Formula  System  Method  Remark  Si 2p3/2 core ionization energy (relative to the vacuum level of the surface with no adsorbate, calibrated using one experimental peak) [eV]  Silicon 2p3/2 core-electron binding energy shift (ΔCEBE) from the same level in the substrate [eV]
bare β-Si3N4(0001)  surface Si atom (bonded to 3 N, and to C of the adsorbate; 0.2 Å below the adsorbate-free surface's top heavy atom; one of 2 alike) beside reacted Pt(MeCp)Me3 (split into C9H15Pt (on N and Si) and H (on N)), coverage 0.67 per nm²  HSE06 ΔSCF on r2SCAN+rVV10 geometries  its lab check passed, but had no case like this; the surface is metastable, as it has a lower form; other products may be lower  107.12  0.31